Gd₄C₂H₂Se [P6₃/mmc, #194] by r²SCAN → calculated band gap 0.21 eV